titanium triselenide (P2₁/m) / HSE06+D3 / volume: 21.6 Å³/atom